DFT results

crystal & case & method & remark & result \\
\hline
C diffusion into the Mo(100) surface & C coverage 1.3 atoms/nm², from the most stable surface site to the most stable subsurface site up to 2.15 Å deep & BEEF-vdW + harmonic transition-state theory on rescaled rev-vdW-DF2 geometries and vibrations & the same calculation in rev-vdW-DF2 missed its lab check & log₁₀(k/s⁻¹) at 200 °C -28.1; log₁₀(k/s⁻¹) at 300 °C -20.9; log₁₀(k/s⁻¹) at 400 °C -15.9 \\
P diffusion into the Ru(10$\bar{1}$0) surface & 1.4 P atoms/nm², from the most stable surface site to the most stable site 2.15–4.3 Å below the surface & BEEF-vdW + harmonic transition-state theory on rescaled rev-vdW-DF2 geometries and vibrations & not checked against measurements; the saddle leads to a state with a displaced host atom & log₁₀(k/s⁻¹) at 200 °C -42.5; log₁₀(k/s⁻¹) at 300 °C -32.9; log₁₀(k/s⁻¹) at 400 °C -26.1 \\
a-HfSiO$_4$ & reaction Si-O + H2S → Si-SH + H-O of one molecule with one Si-O bond, scission of one typical 1.66 Å bond, first shell of attacked Si: 4 O, of departing O: 1 Si + 2 Hf, O-centered angles involving this bond 100° and 101° & transition-state theory on r2SCAN+rVV10 & not checked against measurements; a learned potential made the glass; may be several orders of magnitude too high; the search is unsure in glasses with a metal; leaves out any barrier to the bond's final parting; a higher saddle may lie on the way; no tunnelling or back reaction & base-10 logarithm of the unimolecular rate constant in s⁻¹ for reaction of the pre-reactive complex at 25 °C -19.8; log₁₀ of the pseudo-first-order rate constant per bond in s⁻¹, in equilibrium with gas at 1 bar and 25 °C -29.9 \\
chlorine ingress at the Al/Rh-terminated (110) face of RhAl & 1.3 Cl atoms/nm², from the most stable surface site to the most stable site 2.15–4.3 Å below the surface & rev-vdW-DF2 + harmonic transition-state theory & not checked against measurements; the saddle leads to a state with a displaced host atom & log₁₀(k/s⁻¹) at 200 °C -74.3; log₁₀(k/s⁻¹) at 300 °C -59.2; log₁₀(k/s⁻¹) at 400 °C -48.7 \\
a-Al$_2$SiO$_5$ & reaction Si-O + HCl → Si-Cl + H-O of one molecule with one Si-O bond, one reaction site chosen for a low transition state: 1.57 Å bond, attacked Si 4-fold coordinated by O, leaving O linked to 1 Si and 1 Al at 134° from the bond & transition-state theory on r2SCAN+rVV10 & not checked against measurements; a learned potential made the glass; other bonds change too; may be several orders of magnitude too high; the search is unsure in glasses with a metal; the attacked bond doesn't fully break; no tunnelling or back reaction & base-10 logarithm of the unimolecular rate constant in s⁻¹ for reaction of the pre-reactive complex at 25 °C 1.4 \\
a-Zn$_2$SiO$_4$ & reaction Zn-O + H2 → Zn-H + H-O of one molecule with one Zn-O bond, one representative site: d(Zn–O) = 2.07 Å, attacked Zn neighbors 5 O, leaving O neighbors 1 Si + 3 Zn, ∠Zn–O–X = 96°, 117°, 121° from this bond & transition-state theory on r2SCAN+rVV10 & not checked against measurements; a learned potential made the glass; the search is unsure in glasses with a metal; reducing the cations instead may be far more favourable; a higher saddle may lie on the way; no tunnelling or back reaction & base-10 logarithm of the unimolecular rate constant in s⁻¹ for reaction of the pre-reactive complex at 400 °C 4.8; log₁₀ of the pseudo-first-order rate constant per bond in s⁻¹, in equilibrium with gas at 1 bar and 400 °C -8.2; base-10 logarithm of the unimolecular rate constant in s⁻¹ for reaction of the pre-reactive complex at 900 °C 8.2; log₁₀ of the pseudo-first-order rate constant per bond in s⁻¹, in equilibrium with gas at 1 bar and 900 °C -1.9 \\
outward diffusion of H at the Al/Ru-terminated RuAl(110) surface & 1.3 H atoms/nm², from its most stable site up to 2.15 Å deep to that on the surface, no tunneling & rev-vdW-DF2 + harmonic transition-state theory & not checked against measurements; almost no barrier, so only a formal rate & log₁₀(k/s⁻¹) at 200 °C 13.0; log₁₀(k/s⁻¹) at 300 °C 13.1; log₁₀(k/s⁻¹) at 400 °C 13.1 \\
outward diffusion of N at the Rh(100) surface & the most weakly bound atom of an adsorbed layer of 10.4 N atoms/nm² (6 per cell), with the others left on the surface, from its most stable site up to 2.15 Å deep to that on the surface & BEEF-vdW + harmonic transition-state theory on rescaled rev-vdW-DF2 geometries and vibrations & not checked against measurements; a whole plane shifted sideways, so it may depend on the slab's size; metastable, as a structure with one of the layer's atoms under the surface lies lower; a lower route may have been missed & log₁₀(k/s⁻¹) at 200 °C 8.9; log₁₀(k/s⁻¹) at 300 °C 9.7; log₁₀(k/s⁻¹) at 400 °C 10.2 \\